DFT results

[r2SCAN] Ga3IrEu2 (space group P6_3/mmc, No. 194): one-dimensional rms displacement of Eu atoms at 0 K = 0.037 angstrom, one-dimensional rms displacement of Ir atoms at 0 K = 0.032 angstrom, one-dimensional rms displacement of Ga atoms at 0 K = 0.043 angstrom
[r2SCAN] BaPb2BrF5 (space group P4/nmm): one-dimensional rms displacement of Ba atoms at 0 K = 0.040 angstrom, one-dimensional rms displacement of Pb atoms at 0 K = 0.036 angstrom, one-dimensional rms displacement of Br atoms at 0 K = 0.058 angstrom, one-dimensional rms displacement of F atoms at 0 K = 0.068 angstrom
[r2SCAN+rVV10] NdTlS2 (space group R-3m, No. 166): one-dimensional rms displacement of Tl atoms at 0 K = 0.045 angstrom, one-dimensional rms displacement of Nd atoms at 0 K = 0.037 angstrom, one-dimensional rms displacement of S atoms at 0 K = 0.054 angstrom
[r2SCAN] HgAsO3 (space group P-31m, No. 162): one-dimensional rms displacement of Hg atoms at 0 K = 0.043 angstrom, one-dimensional rms displacement of As atoms at 0 K = 0.033 angstrom, one-dimensional rms displacement of O atoms at 0 K = 0.053 angstrom
[r2SCAN] PtNa2H4 (space group I4/mmm, No. 139): one-dimensional rms displacement of Na atoms at 0 K = 0.072 angstrom, one-dimensional rms displacement of Pt atoms at 0 K = 0.038 angstrom, one-dimensional rms displacement of H atoms at 0 K = 0.148 angstrom
[r2SCAN+rVV10] Cu2MoS4 (space group P-42m): one-dimensional rms displacement of Cu atoms at 0 K = 0.050 angstrom, one-dimensional rms displacement of Mo atoms at 0 K = 0.037 angstrom, one-dimensional rms displacement of S atoms at 0 K = 0.054 angstrom
[r2SCAN+U] CsNiF3 (cesium nickel fluoride) (space group R-3m, No. 166): one-dimensional rms displacement of Cs atoms at 0 K = 0.043 angstrom, one-dimensional rms displacement of Ni atoms at 0 K = 0.042 angstrom, one-dimensional rms displacement of F atoms at 0 K = 0.064 angstrom
[r2SCAN] ScGe (scandium monogermanide) (space group Cmcm, No. 63): one-dimensional rms displacement of Sc atoms at 0 K = 0.044 angstrom, one-dimensional rms displacement of Ge atoms at 0 K = 0.040 angstrom
[r2SCAN] RuSiP3O11 (space group R-3c, No. 167): one-dimensional rms displacement of Ru atoms at 0 K = 0.032 angstrom, one-dimensional rms displacement of Si atoms at 0 K = 0.042 angstrom, one-dimensional rms displacement of P atoms at 0 K = 0.040 angstrom, one-dimensional rms displacement of O atoms at 0 K = 0.058 angstrom
[r2SCAN] Pd3Ca2O8 (space group C2/m, No. 12): one-dimensional rms displacement of Ca atoms at 0 K = 0.046 angstrom, one-dimensional rms displacement of Pd atoms at 0 K = 0.030 angstrom, one-dimensional rms displacement of O atoms at 0 K = 0.054 angstrom
[r2SCAN] zinc-blende cadmium sulfide: one-dimensional rms displacement of Cd atoms at 0 K = 0.047 angstrom, one-dimensional rms displacement of S atoms at 0 K = 0.053 angstrom
[r2SCAN] LaS3H3 (space group P6_3/m, No. 176): one-dimensional rms displacement of La atoms at 0 K = 0.039 angstrom, one-dimensional rms displacement of H atoms at 0 K = 0.178 angstrom, one-dimensional rms displacement of S atoms at 0 K = 0.059 angstrom
[r2SCAN] LiBaPO4 (lithium barium phosphate) (space group P31c, No. 159): one-dimensional rms displacement of Li atoms at 0 K = 0.077 angstrom, one-dimensional rms displacement of Ba atoms at 0 K = 0.038 angstrom, one-dimensional rms displacement of P atoms at 0 K = 0.042 angstrom, one-dimensional rms displacement of O atoms at 0 K = 0.065 angstrom
[r2SCAN+U] Mn2ZrGe4O12 (space group P4/nbm): one-dimensional rms displacement of Mn atoms at 0 K = 0.046 angstrom, one-dimensional rms displacement of Zr atoms at 0 K = 0.032 angstrom, one-dimensional rms displacement of Ge atoms at 0 K = 0.035 angstrom, one-dimensional rms displacement of O atoms at 0 K = 0.055 angstrom
[r2SCAN] Fe6NbGe6 (space group P6/mmm, No. 191): one-dimensional rms displacement of Nb atoms at 0 K = 0.036 angstrom, one-dimensional rms displacement of Fe atoms at 0 K = 0.039 angstrom, one-dimensional rms displacement of Ge atoms at 0 K = 0.039 angstrom
[r2SCAN+rVV10] BiZnCa2Sb (space group Cmc2_1, No. 36): one-dimensional rms displacement of Ca atoms at 0 K = 0.057 angstrom, one-dimensional rms displacement of Zn atoms at 0 K = 0.051 angstrom, one-dimensional rms displacement of Bi atoms at 0 K = 0.038 angstrom, one-dimensional rms displacement of Sb atoms at 0 K = 0.038 angstrom
[r2SCAN+U] iron vanadate-II: one-dimensional rms displacement of Fe atoms at 0 K = 0.041 angstrom, one-dimensional rms displacement of V atoms at 0 K = 0.037 angstrom, one-dimensional rms displacement of O atoms at 0 K = 0.057 angstrom
[r2SCAN] Mn2CaPN (space group Cmcm, No. 63): one-dimensional rms displacement of Ca atoms at 0 K = 0.048 angstrom, one-dimensional rms displacement of Mn atoms at 0 K = 0.041 angstrom, one-dimensional rms displacement of P atoms at 0 K = 0.047 angstrom, one-dimensional rms displacement of N atoms at 0 K = 0.058 angstrom
[r2SCAN+U] MnSn(BO3)2 (space group R-3): one-dimensional rms displacement of Mn atoms at 0 K = 0.043 angstrom, one-dimensional rms displacement of Sn atoms at 0 K = 0.030 angstrom, one-dimensional rms displacement of B atoms at 0 K = 0.051 angstrom, one-dimensional rms displacement of O atoms at 0 K = 0.054 angstrom
[r2SCAN] CdPbOCl2 (space group P2_1/c, No. 14): one-dimensional rms displacement of Pb atoms at 0 K = 0.039 angstrom, one-dimensional rms displacement of Cd atoms at 0 K = 0.044 angstrom, one-dimensional rms displacement of O atoms at 0 K = 0.059 angstrom, one-dimensional rms displacement of Cl atoms at 0 K = 0.065 angstrom
[r2SCAN] GaCoHf (space group P-62m, No. 189): one-dimensional rms displacement of Hf atoms at 0 K = 0.030 angstrom, one-dimensional rms displacement of Co atoms at 0 K = 0.040 angstrom, one-dimensional rms displacement of Ga atoms at 0 K = 0.039 angstrom
[r2SCAN] KCdCO3F (space group P-6c2, No. 188): one-dimensional rms displacement of K atoms at 0 K = 0.064 angstrom, one-dimensional rms displacement of Cd atoms at 0 K = 0.042 angstrom, one-dimensional rms displacement of C atoms at 0 K = 0.055 angstrom, one-dimensional rms displacement of O atoms at 0 K = 0.068 angstrom, one-dimensional rms displacement of F atoms at 0 K = 0.087 angstrom
[r2SCAN] Cr5Ge3 (space group I4/mcm, No. 140): one-dimensional rms displacement of Cr atoms at 0 K = 0.048 angstrom, one-dimensional rms displacement of Ge atoms at 0 K = 0.041 angstrom
[r2SCAN] B2 MgSc (space group Pm-3m, No. 221): one-dimensional rms displacement of Sc atoms at 0 K = 0.054 angstrom, one-dimensional rms displacement of Mg atoms at 0 K = 0.061 angstrom